With r²SCAN, we obtain for Ti₄SiC₃ (R3̄m) a shear modulus μ of 162 GPa and a Young's modulus E of 385 GPa. Calculations on ScZrCoNiAs2 (R3m) (gap: HSE06, wavelength: 365, period: 100, width: 30, height: 150) with an index that was given by hand (remark: with an index that was given by hand) yield a wire-grid PER at 365 nm of 56.6 dB, a 365 nm transmittance as a wire-grid polarizer of 58 %, an optical constant n of the film at a wavelength of 365 nm of 3.98 and a film extinction coefficient at 365 nm of 2.34.